Computed values

bare W(110) surface, reaction MoOCl4 → MoOCl3* + Cl* at a full inhibitor layer of aniline (bound by aniline → C6H6N* + ½ H2; 2.7 per nm²), less one molecule per cell,, 1.48 nm² cell, gas at 10 Pa by transition-state theory on rev-vdW-DF2//r2SCAN+rVV10 (remark: not checked against measurements; from a constrained structure, not a true saddle; its electronic state is in doubt; with estimated vibrations) → Arrhenius E$_a$ of the reaction from the adsorbed state at 400 °C 0.55 eV, log10(k/s⁻¹) from the adsorbed state at 400 °C 9.1, log10 of forward reaction events per site per second at 400 °C, disregarding the reverse reaction 4.1
bare Mo(110) surface, MoO2Cl2 adsorbed on a full inhibitor layer of hexanethiol (bound by HexSH → C6H13S* + ½ H2; 5.9 per nm²), 1.54 nm² cell, gas at 10 Pa by transition-state theory on r2SCAN+rVV10 (remark: not checked against measurements; it binds more strongly between the inhibitors; with estimated vibrations) → log10 of the equilibrium site occupancy (fraction of sites) by the intact molecule at 400 °C, neglecting reactions -8.2
bare Rh(111), reaction Ru(EtCp)2 → C14H17Ru* + H* (by C-H scission; Ru(EtCp)2 = bis(ethylcyclopentadienyl)ruthenium) at a full inhibitor layer of aniline (bound by aniline → C6H6N* + ½ H2; 3.0 per nm²), less one molecule per cell,, 0.99 nm² cell, gas at 10 Pa by transition-state theory on optB88-vdW//r2SCAN+rVV10 (remark: not checked against measurements; assumes that the H is carried off; its electronic state is in doubt; r2SCAN+rVV10's magnetism here may be an artefact; with estimated vibrations) → log10(r$_{net}$ / s⁻¹) per site at 150 °C, competing reactions neglected 4.2, log10(r$_{net}$ / s⁻¹) per site at 250 °C, competing reactions neglected 4.1, log10(r$_{net}$ / s⁻¹) per site at 350 °C, competing reactions neglected 4.0
hexagonal-phase La$_2$O$_3$(0001) hydroxylated to 10.0 OH groups/nm², reaction [C6H5N]H* + Hf(NMe2)4 → [C6H5N]Hf(NMe2)3* + HNMe2 (Hf(NMe2)4 = tetrakis(dimethylamido)hafnium) at a full inhibitor layer of aniline (bound by aniline + OH* → C6H6N* + H2O; 3.3 per nm²), 1.20 nm² cell by r2SCAN+rVV10 (remark: not checked against measurements; a higher saddle may lie on the way; an unconfirmed saddle; other bonds change too; the slab has a lower form; the surface has many forms, and lower ones may exist; the true top may be higher) → transition-state energy referenced to the reactants at infinite separation 0.79 eV, ΔE‡ (from the adsorbed state) 1.58 eV
bare Ru(0001), reaction Ru(tmm)(CO)3 → C7H5O3Ru* + H* (by C-H scission; Ru(tmm)(CO)3 = tricarbonyl(trimethylenemethane)ruthenium) at a full inhibitor layer of 1-hexene (bound by BuCHCH2 → C6H11* + ½ H2; 4.4 per nm²), 1.57 nm² cell by r2SCAN+rVV10 (remark: not checked against measurements; an unconfirmed saddle; the inhibitors move aside, over an unknown barrier) → transition-state energy referenced to the reactants at infinite separation 1.59 eV, ΔE‡ (from the adsorbed state) 2.14 eV, change in transition-state energy on inhibition, inhibited minus uninhibited, most favourable site on each surface 5.22 eV
amorphous Si2N2O with 1.7 NH2, 3.4 OH and 3.4 NH per nm², bis(ethylcyclopentadienyl)ruthenium adsorbed on a full inhibitor layer of (dimethylamino)trimethylsilane (bound by SiMe3(NMe2) + H* → SiC3H9* + C2H7N; 2.5 per nm²), less one molecule per cell,, 1.18 nm² cell, gas at 10 Pa by transition-state theory on optB88-vdW//r2SCAN+rVV10 (remark: not checked against measurements; one patch of a glass that a learned potential made; the slab has a lower form; with estimated vibrations) → log10 of the equilibrium site occupancy (fraction of sites) by the intact molecule at 250 °C, neglecting reactions -5.8
bare Co(0001), reaction Ru(tmm)(CO)3 → C7H5O3Ru* + H* (by C-H scission; Ru(tmm)(CO)3 = tricarbonyl(trimethylenemethane)ruthenium) at a full inhibitor layer of trimethoxy(propyl)silane (bound by Si(nPr)(OMe)3 → SiC6H15O3* + ½ H2; 1.4 per nm²), 1.47 nm² cell by optB88-vdW//r2SCAN+rVV10 (remark: not checked against measurements; the inhibitors move aside, over an unknown barrier) → reaction energy with the products still adsorbed, referenced to the separated reactants -2.10 eV
amorphous WO3 with 4.1 OH per nm² (a model of tungsten's native oxide), carrying the product of Mo(PhEt)2 → Mo(PhEt)* + PhEt, reaction Mo(PhEt)* + H2 → Mo(H2)* + PhEt, 1.46 nm² cell by HSE06-D3(BJ)//r2SCAN+rVV10 (remark: not checked against measurements; a lower path may exist; from a constrained structure, not a true saddle; one patch of a glass that a learned potential made; the precursor's own reaction is doubtful) → ΔE‡ (from the adsorbed state) 1.39 eV, transition-state energy referenced to the reactants at infinite separation 1.26 eV